Computed values

| formula | symmetry | case | theory | remark | result |
|---|---|---|---|---|---|
| HgZn2Sn3P6 | P-4m2, no. 115 | In_Sn (site 2 of 2), site fraction 1/6 | DFT (PBEsol) | doubtful: it includes the strain energy of another functional's geometry | energy of substitution 0.3 eV |
| Ti5CN4 | C2/m, no. 12 | C_N[0] (site 2 of 2), 30-atom supercell, elemental reference states | DFT-LDA | doubtful: it includes the strain energy of another functional's geometry | formation energy E_f 2.4 eV |
| Ga4AlP5 | Imm2 | (100) surface, 5.8 Å film | DFT (PBE) | - | ⟨d_NN⟩ 2.359 Å; vertical distance between the film's topmost and bottommost nuclei 4.318 Å; separation of the closest pair of atoms 2.338 Å |
| ordered Hf0.5Ti0.5Se2 | C2/m, no. 12 | - | r²SCAN+rVV10 | doubtful: so small a gap may close between the k-points | computed energy band gap 0.1 eV |
| BaFe2PAs | I4mm, no. 107 | - | SevenNet-0 (machine-learned potential) | - | formation energy from the elements -0.7 eV per atom |
| stishovite (SiO2) | - | Li_i[0], Si-rich environment, 24 atoms per supercell | PET-OMat-S (machine-learned potential) | - | formation energy E_f 1.9 eV |
| ordered Si0.5Ge0.5 | C2/c, no. 15 | (001) facet, H-capped slab of thickness 13.9 Å | HSE06@PBE | - | electron affinity (EA) 3.5 eV |
| Al2AsSb | R3m | (11-20) surface, 8.5 Å film | hybrid DFT (HSE06) | - | valence band maximum below the vacuum level 5.5 eV |
| ordered CdS0.625Se0.375 | P3m1, no. 156 | I_S (site 3 of 5), site fraction 1/15 | DFT (r2SCAN) | - | energy of substitution 1.3 eV |
| VSe2 | - | sheet, under +1.5% of biaxial strain in its plane | DFT (PBE) | not the ground state | electronic density of states near the Fermi level (within about 0.4 eV) 0.555 states/eV per atom; degree of spin polarisation around E_F 5.25 %; maximum local spin moment 0.844 μ_B |
| TiPtSi | Pnma, no. 62 | As_Si, 25% As substitution | DFT (PBE) | doubtful | total spin moment per cell 0.019 μ_B; maximum local spin moment 0.004 μ_B |
| Fe2Co3Mn3 | Pmmm, no. 47 | - | DFT (PBE) | doubtful | volume per atom 11 Å^3/atom |